Simulation summary

Q: What does r²SCAN give for As3GeLa6S2 (P-1)?
A: The mean density of states in a window of roughly ±0.4 eV centred on EF is 0.257 states/eV per atom.

Q: What does HSE06 give for AsIn3SSe2 (100) (Pmn2_1) (film thickness 4.1 Å)?
A: The γ_surf is 0.31 J/m^2.

Task: estimate the LDA result for the (001) surface of BaCuSn2 (Cmcm) (9.2 Å film).
Answer: work function 3.85 eV

Q: What does PBEsol give for a substitutional boron impurity at the carbon site (site 2 of 2) in C7GeSi8 (F-43m) (1/28 substitution)?
A: The calculated E_LUMO − E_HOMO is 0.000 eV.

Q: What does HSE06 give for CsHg2InSe4 (I222)?
A: The unit-cell parameter a is 6.892 Å, the lattice parameter b is 8.685 Å, the cell length c is 9.620 Å, the crystallographic density Dx is 5.564 g/cm³, the average distance from each atom to its closest neighbor is 2.649 Å and the min. internuclear distance is 2.465 Å.

Q: What does PET-MAD-S 1.6 (machine-learned potential) give for a substitutional bismuth impurity at the tantalum site in S8TaZr3 (R-3m) (1/4 substitution) (remark: doubtful: it includes the strain energy of another functional's geometry)?
A: The substitutional energy is 2.21 eV.

Q: What does HSE06 give for a substitutional palladium impurity at the nickel site (8-fold site) in Ge4Ni3TiY2 (P-4m2) (1/12 substitution)?
A: The mean density of states in a window of roughly ±0.4 eV centred on EF is 0.327 states/eV per atom.

Q: What does PBEsol give for Cd2CsKLi2O4 (Cm)?
A: The isotropic shear modulus μ (Hill approximation) is 15.97 GPa, the aggregate Young's modulus Y (VRH) is 43.24 GPa, the maximum zone-centre phonon frequency ω_max of the modelled cell is 498.1 cm^-1, the alloy formation enthalpy from the C2/m parent compounds CsLiCdO2 and KLiCdO2 is 9.522 meV per atom, the Poisson's ratio νH in the Hill approximation is 0.354 and the vL (polycrystal) is 3.806 km s⁻¹.

Task: estimate the PET-OMat-S (machine-learned potential) result for silver chloride (100) (P4_2/mnm) (film thickness 14.1 Å).
Answer: γ_surf 0.06 J/m^2

Q: What does PBEsol give for zinc silicate (100) (I-42m) (film thickness 9.4 Å)?
A: The CBM depth below vacuum is 5.31 eV.

Q: What does PBEsol give for the (10-11) surface of LaY4 (R-3m) (9.2 Å film)?
A: The work function is 3.08 eV.

Q: What does r²SCAN give for Mn substituting for Pt in fluorite-type PtAl2 (Fm-3m) (1 in 8)?
A: The substitutional energy is 3.55 eV.

Task: estimate the PBEsol result for the (100) surface of CaNbIr2Al (I-4m2) (6.2 Å film).
Answer: calculated Eg 0.00 eV

Q: What does PBEsol give for a substitutional germanium impurity at the palladium site in Pd3V (Pm-3m) (1/24 substitution)?
A: The spin polarisation near the Fermi level is 81.51 % and the maximum atom-resolved spin moment is 1.602 μB.

Task: estimate the vdW-DF result for a sheet of Nb2WS5Se (Cm) (2 layers) (remark: doubtful).
Answer: work function 6.02 eV

Q: What does GAM give for the (100) surface of In8Sn3 (C2/m) (5.1 Å film)?
A: The mean density of states in a window of roughly ±0.2 eV centred on EF is 0.624 states/eV per atom.

Task: estimate the LDA result for AgY3Zn2 (101) (P4/mmm) (film thickness 13.4 Å).
Answer: work function 3.57 eV

Task: estimate the HSE06 result for Ba2Pd4Sb3Sc (P-4m2).
Answer: mean density of states in a window of roughly ±0.4 eV centred on EF 0.427 states/eV per atom

Task: estimate the HSE06 result for a substitutional lead impurity at the gallium site in Ga2LaNi4Zr (P-6m2) (1/8 substitution).
Answer: mean density of states in a window of roughly ±0.4 eV centred on EF 0.526 states/eV per atom

Q: What does r2SCAN+D3(BJ) give for a substitutional titanium impurity at the yttrium site in InO6Y3 (R-3) (1/12 substitution)?
A: The cell spin magnetic moment is 1 μB and the maximum atom-resolved spin moment is 0.737 μB.

Q: What does HSE06 give for GaMg4Zn (P4/mmm)?
A: The mean density of states in a window of roughly ±0.2 eV centred on EF is 0.304 states/eV per atom.

Task: estimate the MACE-MPA-0 (machine-learned potential) result for PbSSeSn (R3m).
Answer: bulk modulus K 45 GPa

Q: What does PBEsol give for Au3RbSi (R3m)?
A: The mean atomic volume is 22.7 Å3/atom.

Task: estimate the r²SCAN result for Ga2IrSc (110) (Cmcm) (film thickness 3.8 Å).
Answer: γ_surf 1.66 J/m^2

Task: estimate the HSE06 result for BNi2Rh4Ti2 (101) (I4/mmm) (film thickness 4.4 Å).
Answer: mean density of states in a window of roughly ±0.2 eV centred on EF 0.776 states/eV per atom

Q: What does TM give for a neutral Tl interstitial in Fr2ScTlBr6 (Fm-3m) (30-atom cell, from the pure elements) (remark: doubtful: it includes the strain energy of another functional's geometry)?
A: The E_form is 2.01 eV.

Task: estimate the PBEsol result for the (110) surface of YScN2 (I41/amd) (6.6 Å film).
Answer: γ_surf 2.19 J/m^2

Q: What does HSE06 give for bismuth tungstate (Aea2)?
A: The calculated max. energy gap near EF is 3.551 eV and the calculated E_LUMO − E_HOMO is 3.551 eV.

Q: What does r²SCAN give for the (100) surface of Pt4Au (I4/m) (9.4 Å film)?
A: The mean density of states in a window of roughly ±0.2 eV centred on EF is 1.525 states/eV per atom.

Task: estimate the HSEsol result for CdMgO2 (Pmmn).
Answer: calculated Eg 2.46 eV

Task: estimate the r²SCAN result for GaMnNiRu (110) (F-43m) (film thickness 8.3 Å).
Answer: magnetization M 1.06 μB/atom

Task: estimate the PBEsol result for NaLiInGaS4 (I-4).
Answer: electron band mass 0.30 m0